DFT results

Crystal; Symmetry; System; Functional; Remark; Result
Al; Fm-3m; randomly placed Sb atoms on Al sites, 12.0 per 100 lattice sites; r2SCAN on PBEsol geometries; a cell changed shape, which a film might not allow; "rough share of the projected density of states at the Fermi level (on Al) 77 %; rough share of the projected density of states at the Fermi level (on Sb) 23 %"
NiSi2; Fm-3m; randomly placed Cu atoms on Si sites, 5.8 per 100 lattice sites, or 9% of the Si sites; r2SCAN on PBEsol geometries; -; "rough share of the projected density of states at the Fermi level (on Ni) 60 %; rough share of the projected density of states at the Fermi level (on Si) 30 %; rough share of the projected density of states at the Fermi level (on Cu) 10 %"
iridium; Fm-3m; randomly distributed Ru_Ir substitutional defects, 12.0 defects per 100 lattice sites; r2SCAN on PBEsol geometries; -; "rough share of the projected density of states at the Fermi level (on Ir) 85 %; rough share of the projected density of states at the Fermi level (on Ru) 15 %"
Ni30Al45C25 in the amorphous state; -; quenched from the melt; r2SCAN on PBEsol geometries; "some light atoms bonded to each other; not fully relaxed; a learned potential made the glass"; "rough share of the projected density of states at the Fermi level (on Ni) 74 %; rough share of the projected density of states at the Fermi level (on Al) 13 %; rough share of the projected density of states at the Fermi level (on C) 13 %"
nickel monosilicide; Pnma; randomly distributed Ag_Ni substitutional defects, 6% of Ni sites, equivalent to 3.1 per 100 total lattice sites; r2SCAN on PBEsol geometries; -; "rough share of the projected density of states at the Fermi level (on Ni) 77 %; rough share of the projected density of states at the Fermi level (on Si) 20 %; rough share of the projected density of states at the Fermi level (on Ag) 2 %"
scandium trialuminide; Pm-3m; randomly distributed Re_Al substitutional defects, 16% of Al sites, equivalent to 12.0 per 100 total lattice sites; r2SCAN on PBEsol geometries; -; "rough share of the projected density of states at the Fermi level (on Sc) 40 %; rough share of the projected density of states at the Fermi level (on Al) 16 %; rough share of the projected density of states at the Fermi level (on Re) 44 %"
tungsten; Im-3m; randomly distributed Ge_W substitutional defects, 3.0 defects per 100 lattice sites; r2SCAN on PBEsol geometries; -; "rough share of the projected density of states at the Fermi level (on W) 99 %; rough share of the projected density of states at the Fermi level (on Ge) 1 %"
calcium disilicide; R-3m; chemical (antisite) disorder, S_LRO = 0.75, versus 1 for the ordered crystal and 0 for random site occupancy; r2SCAN on PBEsol geometries; the lattice partly rebuilt itself on relaxing; "rough share of the projected density of states at the Fermi level (on Ca) 42 %; rough share of the projected density of states at the Fermi level (on Si) 58 %"
intermetallic ScAl; Pm-3m; chemical (antisite) disorder, degree of long-range order 0.75 on a scale from 0 (random) to 1 (ordered), ferromagnetic initial guess; DFT (PBEsol); relaxed without spin; "rough share of the projected density of states at the Fermi level (on Sc) 95 %; rough share of the projected density of states at the Fermi level (on Al) 5 %"
CuAl2; I4/mcm; randomly placed Rh atoms on Cu sites, 11.9 per 100 lattice sites, or 36% of the Cu sites; r2SCAN on PBEsol geometries; -; "rough share of the projected density of states at the Fermi level (on Cu) 29 %; rough share of the projected density of states at the Fermi level (on Al) 38 %; rough share of the projected density of states at the Fermi level (on Rh) 33 %"